Simulation summary

WAl5 (P6322), (10-12) surface, outer planes as cut: Al2/AlW/Al2/AlW at depths of 0.0/0.5/1.0/1.5 Å by r²SCAN+rVV10//rev-vdW-DF2 (remark: not checked against measurements) -> surface energy (at mid-range chemical potentials) 2.39 J/m2
NiAl (Pm-3m), (320) surface, unreconstructed, vicinal to (110), second lowest-energy edge termination in PBEsol at midway chemical potentials, whose least coordinated atom is Ni with 8 neighbours, with 0.5 fewer Al atoms per period than the crystal and its terraces would have by r²SCAN+rVV10 on rescaled PBEsol geometries (remark: not checked against measurements) -> surface energy (chemical potentials midway between the pure elements' limits) 2.51 J/m2
free-standing (100) film of 8 cation layers cut from body-centred tetragonal (P42/mnm) AlN, indexed with a = 5.3 Å, b = 5.3 Å, c = 3.1 Å, no adsorbates by one-shot HSE06 on r²SCAN+rVV10 orbitals and geometries (remark: not checked against measurements) -> surface energy (mean of both faces) 1.67 J/m2, energy relative to the bulk wurtzite (P63mc) phase 279.4 meV per cation, energy of the crystal that it was cut from relative to the bulk wurtzite (P63mc) phase 66.6 meV per cation
free-standing (001) slab of tetragonal (P42/nmc) ZrO2 with 6 cation layers, Miller indices referred to a 3.6 × 3.6 × 5.2 Å cell, under -3% biaxial strain, clean surfaces by one-shot HSE06 on r²SCAN+rVV10 orbitals and geometries (remark: not checked against measurements) -> surface energy (mean of both faces, relative to the equally strained crystal) 1.19 J/m2, energy relative to the bulk monoclinic (P21/c) phase without strain 500.1 meV per cation, energy of the equally strained crystal that it was cut from relative to the bulk monoclinic (P21/c) phase without strain 198.2 meV per cation
a free-standing (110) film of 6 cation layers cut from tetragonal (P42/nmc) Hf0.5Zr0.5O2, indexed on a 3.6 × 3.6 × 5.2 Å cell, Hf and Zr in alternate planes, at -3% biaxial strain, bare by PBEsol on r²SCAN+rVV10 geometries (remark: not checked against measurements; it may have no barrier to the lower form; only metastable) -> surface energy (mean of both faces, relative to the equally strained crystal) 1.66 J/m2, energy relative to the bulk monoclinic (P21/c) phase without strain 609.6 meV per cation, magnitude of the difference between its faces' vacuum levels 0.00 eV
VSi2(20-21) (P6222, no. 180), outer planes as cut: VSi2/Si/VSi/VSi2 at depths of 0.0/0.6/0.7/1.3 Å by RPBE//rev-vdW-DF2 (remark: not checked against measurements) -> surface energy 2.06 J/m2
free-standing brookite TiO2(001) slab with 6 cation layers, indexing cell: 9.2 × 5.4 × 5.1 Å, surface substitution: O → 2 F, count on each face: 1 per 50 Å² cell by r²SCAN+rVV10 (remark: not checked against measurements) -> surface energy (mean of both faces, relative to the crystal and free HF and H2O at 0 K) 0.69 J/m2, energy change from the bare film (per O replaced by 2 F, taking up HF and giving off H2O, negative if favorable) -2.223 eV, magnitude of the difference between its faces' vacuum levels 0.00 eV, change in ionisation energy from the bare film (from the bulk band edge, mean of both faces) 0.31 eV
a free-standing (111) film of 4 cation layers cut from cubic (fluorite, Fm-3m) CeO2, bare by r²SCAN+rVV10 (remark: not checked against measurements) -> surface energy (mean of both faces) 1.05 J/m2, energy relative to the bulk cubic (fluorite, Fm-3m) phase 419.6 meV per cation, magnitude of the difference between its faces' vacuum levels 0.00 eV
substrate-free HfO2 film with a thickness of 6 cation layers, cut parallel to the (010) plane of the polar Pca21 crystal, c as the polar axis, uptake of 2 NH3 per surface in a 26 Å² cell by r²SCAN+rVV10 (remark: not checked against measurements) -> surface energy (mean of both faces, relative to the crystal and free NH3 at 0 K) 0.70 J/m2, energy relative to the bulk monoclinic (P21/c) phase and free NH3 at 0 K 236.2 meV per cation, energy of the crystal that it was cut from relative to the bulk monoclinic (P21/c) phase 44.8 meV per cation, energy change from the bare film (per NH3 taken up, negative if favorable) -1.340 eV
Al3Sc, (112) surface, L12 structure, unreconstructed, vicinal to (111), second lowest-energy edge termination in PBEsol at midway chemical potentials, whose least coordinated atom is Al with 7 neighbours, with 0.33 fewer Sc atoms per period than the crystal and its terraces would have by r²SCAN+rVV10 on rescaled PBEsol geometries (remark: not checked against measurements) -> surface energy (chemical potentials midway between the pure elements' limits) 1.80 J/m2
Al3Ni2(01-12) (P-3m1, no. 164), axes: 4.0 × 4.0 × 4.9 Å by RPBE//rev-vdW-DF2 (remark: not checked against measurements) -> surface energy 1.67 J/m2
4-cation-layer rutile (P42/mnm) GeO2(110) slab in vacuum, under +2% biaxial strain, clean surfaces by r²SCAN+rVV10 (remark: not checked against measurements) -> surface energy (mean of both faces, relative to the equally strained crystal) 1.42 J/m2, energy relative to the bulk rutile (P42/mnm) phase without strain 460.4 meV per cation, energy of the equally strained crystal that it was cut from relative to the bulk rutile (P42/mnm) phase without strain 46.5 meV per cation, magnitude of the difference between its faces' vacuum levels 0.00 eV
PtSi(111) (Pnma, no. 62), outer planes as cut: Si/Pt/Pt/Si at depths of 0.0/0.8/1.1/1.9 Å, axes: 5.7 × 3.6 × 6.0 Å by rev-vdW-DF2 (remark: not checked against measurements; the surface reconstructs far from this termination) -> surface energy 1.55 J/m2
AlMo3(210) (Pm-3n, no. 223), outer planes as cut: Al/Mo/AlMo4/Mo at depths of 0.0/0.6/1.1/1.7 Å by RPBE//rev-vdW-DF2 (remark: not checked against measurements) -> surface energy (at mid-range chemical potentials) 2.51 J/m2
Cu(243) (Fm-3m, no. 225), unreconstructed (111) vicinal by RPBE on rescaled PBEsol geometries (remark: not checked against measurements) -> surface energy 1.26 J/m2; vs observed: Cu (Fm-3m): mean surface energy = 1.725 J/m² (crystal-vapor)
Ir (Fm-3m, no. 225), crystal surface cut parallel to the (3 -1 1) plane, unreconstructed (100) vicinal by r²SCAN+rVV10 on rescaled PBEsol geometries (remark: not checked against measurements) -> surface energy 3.52 J/m2
7-cation-layer rutile (P42/mnm) SnO2(001) slab in vacuum, clean surface by PBEsol on r²SCAN+rVV10 geometries (remark: not checked against measurements) -> surface energy (mean of both faces) 2.01 J/m2, energy relative to the bulk rutile (P42/mnm) phase 808.4 meV per cation, magnitude of the difference between its faces' vacuum levels 0.01 eV